{"compound": "a-InGaZnO4", "system": "In atom (neighbours O at 2.09, 2.10, 2.18, 2.18 and 2.21 Å; nearest metal Zn at 3.26 Å; 4.86 Å from the defect) at an O vacancy (charge +1; the missing O was bonded to 2 In and 1 Ga; nearest metals In at 2.1 Å, In at 2.2 Å, Ga at 3.0 Å, In at 3.2 Å and Ga at 3.5 Å)", "method": "LAK on r²SCAN geometries", "remark": "a learned potential made the glass; it may ionize in a larger cell; this form is never the stable one in HSE06", "spin-up minus spin-down s-electron count in the atomic PAW sphere [electrons]": 0.007, "p contribution to the atom's net spin in its projector augmented-wave (PAW) sphere [electrons]": 0.004, "d-orbital spin population in the atom's PAW sphere [electrons]": 0.001}